Computed values

crystal; space group; functional; remark; ΔE_mix vs. Pmm2 In₄As₃Sb and Pmm2 In₄N₃Sb [meV per atom]
In4AsN2Sb; Pmm2; DFT (LDA); doubtful: the cell and its end members may not have kept one structure; 132.8